First-principles data

1. tetragonal YTe<sub>2</sub> (P4/nmm, no. 129): r2SCAN+rVV10 total magnetic moment per atom 0.00 μB per atom
2. monoclinic Ag<sub>2</sub>Au<sub>2</sub>SiSe<sub>4</sub> (C2, no. 5): r2SCAN+rVV10 total magnetic moment per atom 0.00 μB per atom
3. trigonal Li<sub>6</sub>Os<sub>8</sub>Ir<sub>7</sub> (P-3m1, no. 164): r2SCAN total magnetic moment per atom 0.00 μB per atom
4. orthorhombic K<sub>2</sub>Na<sub>2</sub>Ca<sub>2</sub>Hg<sub>2</sub>BiSbAs<sub>2</sub> (Pmn2<sub>1</sub>, no. 31): r2SCAN total magnetic moment per atom 0.00 μB per atom
5. orthorhombic LiGa<sub>2</sub> (Imma, no. 74): r2SCAN total magnetic moment per atom 0.00 μB per atom
6. hexagonal hafnium phosphide (HfP) (P-6m2, no. 187): PBEsol total magnetic moment per atom 0.17 μB per atom
7. tetragonal Pt<sub>2</sub>Au<sub>4</sub>Al (I4/mmm, no. 139): r2SCAN total magnetic moment per atom 0.00 μB per atom
8. monoclinic (NO)<sub>2</sub>(B<sub>2</sub>F<sub>7</sub>)(BF<sub>4</sub>) (C2, no. 5): r2SCAN+rVV10 total magnetic moment per atom 0.00 μB per atom
9. monoclinic Na<sub>3</sub>CaFe<sub>2</sub>(PO<sub>4</sub>)<sub>3</sub> (C2/c, no. 15): r2SCAN+U total magnetic moment per atom 0.00 μB per atom
10. tetragonal LiNb<sub>3</sub> (P4/mmm, no. 123): PBEsol total magnetic moment per atom 0.00 μB per atom
11. La2O2(CO3) (Cmcm): r2SCAN total magnetic moment per atom 0.00 μB per atom
12. orthorhombic YScGaSbO<sub>7</sub> (Imma, no. 74): r2SCAN total magnetic moment per atom 0.00 μB per atom